KO₃PdPr (C2/m) by r²SCAN => electron occupation of the 3p subshell per potassium atom 6.0, mean energy of the filled potassium 3p states measured from the valence band edge -13.04 eV, electron occupation of the 5d subshell per praseodymium atom 1.3, mean energy of the filled praseodymium 5d states measured from the valence band edge -3.15 eV, electron occupation of the 4d subshell per palladium atom 8.5, mean energy of the filled palladium 4d states measured from the valence band edge -2.46 eV
AuBaRhSb₂ (P4/nmm) by HSE => calculated VBM–CBM gap 0.0 eV